First-principles data

PBEsol on r2SCAN+rVV10 geometries run on freestanding anatase (I41/amd) TiO2 (100) slab with 8 cation layers, 2×1 cell, with 4 × (O replaced by 2 F) on each face per 72 Å² cell (remark: not checked against measurements; these methods wrongly put other TiO2 phases below rutile) finished: energy relative to the bulk rutile (P42/mnm) phase and free HF and H2O at 0 K = -217.2 meV per cation, energy of the crystal that it was cut from relative to the bulk rutile (P42/mnm) phase = -63.4 meV per cation